DFT results

crystal; system; theory; remark; result
interstitial fluorine in amorphous indium gallium oxide (In:Ga = 1:2); site occupied as fluoride at defect charge -1, F shared by two In cations 2.10 and 2.10 Å away, electron chemical potential at the CBM, ½F₂ reference state; DFT (r2SCAN); "a learned potential made the glass; not checked against measurements; one site in one model"; defect formation energy E^f[X^q] for q = -1 -3.13 eV
cyclo-CH(O)CH₂CH₂CHCHCH adsorbed on Ru(101̄1); -; r2SCAN+rVV10//rev-vdW-DF2; the same calculation in rev-vdW-DF2 missed its lab check; formation energy w.r.t. H₂O(g) + CH₄(g) + H₂(g) 4.53 eV